Computed values

cubic ThAu2Pb (Fm-3m) by linear response in PBEsol → electron-phonon coupling constant λ 0.41
trigonal NaSrAlH6 (P3m1) by r2SCAN → calculated minimum vertical gap between the valence and conduction bands 3.33 eV
monoclinic KNbSiO5 (Cm) by r2SCAN → E_f -2.85 eV atom⁻¹
CuHgAlSe3 (Cm) by HSE06 → calculated minimum vertical gap between the valence and conduction bands 0.91 eV, ρ 6.04 g/cc, energy above the lowest-energy combination of other phases 22 meV per atom
tetragonal KSbTe (P4/nmm) by HSE06 → calculated energy band gap 0.00 eV
rhombohedral Sc2GeTe (R-3m) by r2SCAN → ρ(300 K) for 8 nm × 8 nm wire from r2SCAN 93.0 μΩ-cm
Cs2CdSn4 (Imm2) by r²SCAN+rVV10 → net magnetization 0.00 μB/atom
Hf6SbTe (C2) by r2SCAN → E_f -0.42 eV atom⁻¹
orthorhombic LiInGeS4 (Imma) by r²SCAN+rVV10 → calculated minimum vertical gap between the valence and conduction bands 0.36 eV
WOBrF (Immm) by r²SCAN+rVV10 (remark: the magnetic order is undecided) → magnitude of the spin polarisation of the Fermi-level density of states 10 %
YCuSb2 (P4/nmm) by r²SCAN+rVV10, from the optical spectrum → plasma frequency of the conduction electrons 5.02 eV
ThCr2Si2-type YIr2Si2 by phonons alone in PBEsol, at 300 K → electron mean free path λ (300 K) 10.3 nm